Simulation summary

| compound | symmetry | theory | result |
|---|---|---|---|
| CaLaPuO6 | P-31c | r2SCAN | electron effective mass in the ab plane 47 m_e |
| B$_2$EuH$_{11}$N | Pnma | r2SCAN | m$_e$*[100] 1.2 m_e; electron effective mass along [001] 1.8 m_e; electron effective mass along b 2.1 m_e |
| NaLiSe | Pnma | r2SCAN | electron effective mass along [001] 0.26 m_e; m$_e$*[100] 0.27 m_e; electron effective mass along b 0.28 m_e |
| V$_3$(PO$_4$)$_2$ (vanadium(II) phosphate) | P$\bar{1}$ | r2SCAN+U | electron effective mass at 24° from [111] 2.4 m_e; electron mass 4° off the a-axis 5.8 m_e; electron effective mass at 13° from [01$\bar{1}$] 35 m_e |
| Cs$_2$Er$_2$NpSe$_6$ | C2/m | r2SCAN+rVV10 | electron effective mass along b 2.4 m_e; m$_e$*[100] 5.7 m_e |
| Li$_2$MgO$_4$Ti | I$\bar{4}$m2 | r2SCAN | electron effective mass in the ab plane 0.57 m_e |
| Rb2Sr2WO6 | C2/m | r2SCAN | electron effective mass at 5° from [101] 0.77 m_e; electron effective mass along b 1.3 m_e; electron effective mass at 11° from [10$\bar{1}$] 1.4 m_e |
| C11H19NO | P21 | r2SCAN+rVV10 | electron effective mass along b 1.7 m_e; CB effective mass m$_e$* at 4° from the a* direction 4.5 m_e; electron effective mass along a direction 4° from [001] 34 m_e |
| Cl$_4$CuGaTe$_4$ | P2$_1$/c | r2SCAN+rVV10 | electron effective mass along b 0.34 m_e; electron effective mass m$_e$* at 13° from the (001) normal 9.5 m_e; electron mass 13° off the a-axis 14 m_e |
| B$_5$H$_2$InO$_{10}$ | C2 | r2SCAN | CB effective mass m$_e$* at 26° from the a* direction 1.3 m_e; electron effective mass at 3° from [10$\bar{1}$] 1.4 m_e; electron effective mass along b 1.4 m_e |
| Cl$_7$GeRb$_3$ | P4/mbm | r2SCAN+rVV10 | electron effective mass in the ab plane 2.8 m_e; electron effective mass along [001] 0.87 m_e |
| CoGeLi$_4$O$_6$ | C2 | r2SCAN+U | electron effective mass at 4° from [101] 7.5 m_e; electron effective mass along b 26 m_e; electron effective mass at 3° from [10$\bar{1}$] 41 m_e |
| BeLi$_4$O$_3$ | Cc | r2SCAN | electron effective mass along a direction 3° from [001] 0.51 m_e; electron effective mass along b 0.75 m_e; CB effective mass m$_e$* at 3° from the a* direction 0.79 m_e |
| A-type neodymia | - | r2SCAN | electron effective mass in the ab plane 0.75 m_e; electron effective mass along [001] 0.97 m_e |
| SrDyAl3O7 | Cmm2 | r2SCAN | electron effective mass along b 0.45 m_e; m$_e$*[100] 0.45 m_e; electron effective mass along [001] 0.50 m_e |
| In$_{10}$S$_{14}$Sn | Pm | r2SCAN | electron effective mass along b 0.43 m_e; electron effective mass m$_e$* at 5° from the (001) normal 0.52 m_e; electron mass 5° off the a-axis 0.85 m_e |